Computed values

## W in place of one Mo atom 4.6 Å below the Mo/Si-terminated tetragonal MoSi2(110) surface
r2SCAN+rVV10 on rescaled rev-vdW-DF2 geometries results
remark: the same calculation in rev-vdW-DF2 missed its lab check on pure metals
formation energy of substitutional W on the Mo site (referenced to the elemental solids): 0.46 eV

## Ir in place of one Si atom in the top plane of the Si-terminated C54-TiSi2(111) surface, axes a < b < c
rev-vdW-DF2 results
remark: this method missed its lab check on pure metals; the clean surface is partly reconstructed
formation energy of substitutional Ir on the Si site (referenced to the elemental solids): 0.75 eV
energy change on moving the impurity to this site from an equivalent site 4.4 Å below the surface: 0.16 eV

## stepped Rh(211) with one Rh atom at a depth of 2.2 Å replaced by Hf
rev-vdW-DF2 results
remark: this method missed its lab check on pure metals
formation energy of substitutional Hf on the Rh site (referenced to the elemental solids): -2.81 eV
energy change on moving the impurity to this site from an equivalent site 4.5 Å below the surface: -0.55 eV